First-principles data

Be$_{2}$B$_{2}$O$_{5}$ (Pbcn, #60) was studied in r2SCAN meta-GGA, where its mean atomic volume equals 7.1 Å^3/atom.
HfTa$_{5}$N$_{3}$ (Cm, #8) was studied in r2SCAN meta-GGA, where its mean atomic volume equals 13.5 Å^3/atom.
La2AcRhO7 (Cmcm) was studied in r2SCAN meta-GGA, where its mean atomic volume equals 14.8 Å^3/atom.
Within r2SCAN meta-GGA, Ca$_{5}$Al$_{2}$Sb$_{6}$ (Pbam, #55) is found to have a mean atomic volume of 29.3 Å^3/atom.
LiLuF4 (P-42c) was studied in r2SCAN meta-GGA, where its mean atomic volume equals 11.4 Å^3/atom.
Within r2SCAN meta-GGA, Ta$_{3}$W$_{2}$B$_{12}$ (R$\bar{3}$m, #166) is found to have a mean atomic volume of 9.2 Å^3/atom.
Within HSE06 hybrid DFT, Cs$_{3}$AuSi$_{4}$ (Pmmn, #59) is found to have a mean atomic volume of 35.7 Å^3/atom.
Within HSE06 hybrid DFT, TiTaIrPtSi$_{2}$ (Pmm2, #25) is found to have a mean atomic volume of 16.9 Å^3/atom.
Re8OsPt (P-3m1) was studied in r2SCAN meta-GGA, where its mean atomic volume equals 14.6 Å^3/atom.
AuGeTe$_{3}$ (R3m, #160) was studied in r2SCAN+D4, where its mean atomic volume equals 25.9 Å^3/atom.
Y$_{5}$SiS$_{4}$ (I4/m, #87) was studied in r2SCAN meta-GGA, where its mean atomic volume equals 22.0 Å^3/atom.
Within r2SCAN meta-GGA, B$_{5}$CN$_{4}$ (R3m, #160) is found to have a mean atomic volume of 6.0 Å^3/atom.